amorphous multicomponent oxide with In, Ga and Zn cations in a mole ratio of 1:4:1, O atom (neighbours Ga at 1.85 Å (which has 4 O), Zn at 1.93 Å (3 O), Ga at 2.01 Å (4 O); 2.54 Å from the defect) at an O vacancy holding one H (charge 0; as H on metal; the missing O was bonded to 2 Ga and 1 Zn; nearest metals Ga at 1.8 Å, Ga at 2.0 Å, Zn at 2.1 Å, Ga at 2.9 Å and Ga at 3.6 Å) / HSE06 on r2SCAN geometries (remark: not checked against measurements; a learned potential made the glass; it may ionize in a larger cell; this form is never the stable one in HSE06) / ¹⁷O isotropic hfcc: -113 MHz / ¹⁷O hyperfine coupling A_xx (smallest-magnitude principal value): -106 MHz / oxygen-17 principal hyperfine parameter A of intermediate magnitude: -107 MHz / largest-magnitude principal value of the ¹⁷O hyperfine tensor: -126 MHz
amorphous In-Ga-Zn oxide (In:Ga:Zn = 1:1:2), O atom (neighbours Ga at 1.91 Å (which has 4 O), Zn at 1.93 Å (3 O), Zn at 2.17 Å (4 O), In at 2.58 Å (6 O); 2.42 Å from the defect) at interstitial H (charge 0; as H on metal; nearest metals Zn at 1.8 Å, Zn at 1.8 Å, Ga at 2.5 Å, Zn at 2.9 Å and Zn at 3.0 Å) / r2SCAN meta-GGA (remark: a learned potential made the glass; the structure isn't a minimum in HSE06; this form is never the stable one in HSE06) / ¹⁷O isotropic hfcc: -33.9 MHz / ¹⁷O hyperfine coupling A_xx (smallest-magnitude principal value): -15.4 MHz / oxygen-17 principal hyperfine parameter A of intermediate magnitude: -15.6 MHz / largest-magnitude principal value of the ¹⁷O hyperfine tensor: -70.8 MHz
a-InGaZnO4 (cooling rate 270 K/ps), O atom (neighbours Ga at 1.81 Å (which has 3 O), Zn at 1.98 Å (4 O), In at 2.12 Å (5 O); 2.85 Å from the defect) at an O vacancy (charge +1; the missing O was bonded to 1 In, 1 Ga and 2 Zn; nearest metals Ga at 1.9 Å, In at 2.2 Å, Zn at 2.4 Å, Zn at 2.6 Å and Ga at 3.4 Å) / LAK on r2SCAN geometries (remark: not checked against measurements; a learned potential made the glass; this form is never the stable one in HSE06) / ¹⁷O isotropic hfcc: -47.6 MHz / ¹⁷O hyperfine coupling A_xx (smallest-magnitude principal value): -36.8 MHz / oxygen-17 principal hyperfine parameter A of intermediate magnitude: -37.3 MHz / largest-magnitude principal value of the ¹⁷O hyperfine tensor: -68.8 MHz
amorphous multicomponent oxide with In, Ga and Zn cations in a mole ratio of 10:1:1, O atom (neighbours Ga at 1.81 Å (which has 3 O), In at 2.11 Å (6 O), In at 2.15 Å (6 O); 3.21 Å from the defect) at an O vacancy (charge +1; the missing O was bonded to 2 In and 1 Ga; nearest metals Ga at 2.0 Å, In at 2.3 Å, In at 2.7 Å, Zn at 3.6 Å and Ga at 3.8 Å) / r2SCAN meta-GGA (remark: not checked against measurements; a learned potential made the glass; this form is never the stable one in HSE06) / ¹⁷O isotropic hfcc: -55.7 MHz / ¹⁷O hyperfine coupling A_xx (smallest-magnitude principal value): -43.1 MHz / oxygen-17 principal hyperfine parameter A of intermediate magnitude: -43.3 MHz / largest-magnitude principal value of the ¹⁷O hyperfine tensor: -80.6 MHz